Within hybrid DFT (HSE06), rhombohedral C<sub>2</sub>EuK<sub>2</sub>O<sub>6</sub> [#166] is found to have a calculated min. direct gap of 2.47 eV. rhombohedral CuF<sub>6</sub>Zn [#148] was studied in DFT (r2SCAN), where its optical absorption per unit volume of a small spherical particle in water between 400 and 700 nm equals 38 μm²/μm³ and its optical absorption per unit volume of a small spherical particle in water between 700 and 1350 nm equals 9.8 μm²/μm³.